ωB97M-V//PBE0-D3(BJ) gives the gas-phase reaction CoCp(CO)(PH3) → CoCp(CO) + PH3 (remark: this method missed its lab check; unsure, as CCSD(T) disagrees) a bond dissociation enthalpy at 298 K of 73.5 kJ/mol, a Gibbs energy of reaction at 298 K and 1 bar of 23 kJ/mol, a Gibbs energy of reaction at 500 K and 1 bar of -11 kJ/mol and a Gibbs energy of reaction at 700 K and 1 bar of -45 kJ/mol.